Computed values

## Ti2Zn3N4 (space group No. 160)
r2SCAN results
formation energy: -0.75 eV/atom

## TiZr2O6 (space group No. 141)
HSE06 results
calculated band gap: 3.71 eV